Cs2CuSbF6 [P4/mmm], at 2.5 GPa by PBEsol => volume per atom 17.4 A^3/atom
MoAsBr [P-6m2] by TPSS (remark: doubtful: it includes the strain energy of another functional's geometry) => formation enthalpy 0.04 eV atom⁻¹
Fe3Co2 intermetallic [C2/m], under biaxial strain of +2% in the (010) plane by EAM (force field) => volume per atom 11.5 A^3/atom
NaAu2Cu2P4 (sodium gold copper phosphide) [P-3m1] by PET-OMat-S (machine-learned potential) => formation enthalpy -0.03 eV atom⁻¹
Sn3Si2GeO12 [P2], at 2.5 GPa by PBE => lowest optical-branch frequency at the BZ center (negative for an imaginary mode) 58.54 cm⁻¹, ⟨ε∞⟩ 3.478, directionally averaged long-wavelength refractive index 1.865
AlZrTaC3 (aluminum zirconium tantalum carbide) [C2] by PBE => volume per atom 11.4 A^3/atom
TaW2N3 (tantalum tungsten nitride) [Cm] by r2SCAN => DOS near EF (about ±0.2 eV) 0.421 states/eV per atom
cubic strontium titanate [Pm-3m] by rigid-ion Morse (force field) => lowest optical-branch frequency at the BZ center (negative for an imaginary mode) 169.3 cm⁻¹
CuZn3O4 (copper zinc oxide) [Cm] by LDA => magnetization M 0.12 μB per atom
InAl3Se6 (indium aluminum selenide) [Cm] by MACE-MPA-0 (machine-learned potential) (remark: without LO-TO splitting) => top zone-centre optical mode 374 cm⁻¹
GaAlSb2 (gallium aluminum antimonide) [F-43m] by optB88-vdW => CBM effective mass 0.04 m_e
CdPbS2 [Pmmn], on the lattice of MgPbS2 by AM05 => computed band gap Eg 0.45 eV
Ag2Cu2Al [Immm] by r2SCAN => lattice constant a 2.819 Å, lattice parameter b 3.678 Å, c 13.96 Å, ρ 8.487 g/cm3, nearest-neighbor distance averaged over all atoms 2.648 Å, shortest Al–X distance (X in the first shell) 2.736 Å
Mo6C5 (molybdenum carbide) [C2/m], under biaxial strain of +1.6% in the (001) plane by PET-MAD-S 1.6 (machine-learned potential) => volume per atom 11.6 A^3/atom
MgZn3O4 (magnesium zinc oxide) [I-42m], under biaxial strain of +1.5% in the (100) plane by PBE (remark: without LO-TO splitting) => top zone-centre optical mode 511 cm⁻¹
Hf5CuSn3 [P63/mcm] by PET-OMat-S (machine-learned potential) => volume per atom 20.6 A^3/atom
Ca2ZnN2 (calcium zinc nitride) [I4/mmm] by PBEsol+D3(BJ) => C33 258.0 GPa, C44 23.92 GPa, isotropic Poisson ratio (VRH) 0.293, polycrystalline longitudinal sound velocity 6.609 km/s, shear sound speed (polycrystalline) 3.577 km/s, θD from elastic constants 481.0 K
Cd2SeTe [R3m], biaxially strained by -3.6% in the (0001) plane, cell otherwise fixed by SevenNet-0 (machine-learned potential) => elastic strain energy 22.95 meV atom⁻¹, average in-plane stress (σxx + σyy)/2 (tensile > 0) -3.425 GPa
TiNbCo4 intermetallic [F-43m] by LDA => DOS near EF (about ±0.2 eV) 1.452 states/eV per atom
In2ScGaO6 (indium scandium gallium oxide) [R3], uniaxial [11-20] strain of -1.6% by PBE => lattice constant a 5.398 Å, c 14.44 Å, ρ 6.092 g/cm3, nearest-neighbor distance averaged over all atoms 2.040 Å, shortest Ga–X distance (X in the first shell) 1.967 Å, maximum first-shell bond length around gallium 2.143 Å
WMo3S8 [Cm] by r2SCAN+D3(BJ)-ATM => lowest optical-branch frequency at the BZ center (negative for an imaginary mode) 27.38 cm⁻¹
InGa2Bi3 intermetallic [P3m1], at 1.5 GPa by PBE => volume per atom 34.9 A^3/atom
silver chromium disulfide [R3m], under biaxial strain of +2% in the (0001) plane by PET-OMat-S (machine-learned potential) => lowest optical-branch frequency at the BZ center (negative for an imaginary mode) 26.08 cm⁻¹
HfSn3O8 [Pm], +0.8% uniaxial strain along [100] by PBE => volume per atom 18.9 A^3/atom